Simulation summary

Calculations on Pd1 Se4 Sn1 [C2/m, #12] (started as C2/m) with HSE06 yield a calculated band gap of 0.4 eV.

Calculations on Cd1 Mg3 S3 Se1 [Pmm2, #25] with PBEsol yield a calculated band gap of 2.3 eV.

With r2SCAN, we obtain for Co2 Cu3 Pd2 [Imm2, #44] (+1% uniaxial strain along [100]) a calculated band gap of 0.0 eV.

Calculations on Eu3Bi2 [R-3c] with HSE06 (remark: doubtful) yield a calculated band gap of 1.0 eV.